Computed values

When cubic Mo₃Si (trimolybdenum silicide) in Fm-3m is calculated with GGA-PBE (remark: without LO-TO splitting), the ω_max(Γ) is 287 cm-1.
We ran GW (G₀W₀@PBE) on GaAlAsP in Pmm2 (at 1.5 GPa) (remark: doubtful: the result may have an error that comes from the set-up or the analysis) and found that its calculated direct band gap is 2.057 eV.
We ran PET-MAD-S 1.6 (machine-learned potential) on Nb2AsP in Cm (-4.5% uniaxial strain along [100]) and found that its strain energy is 20.31 meV per atom and its stress along the uniaxial loading direction (positive for tension) is -9.157 GPa.
When trigonal ZnAl₂GeO₆ in P-3m1 is calculated with MACE-MPA-0+D3(BJ) (machine-learned potential), the volume is 10.4 A^3/atom.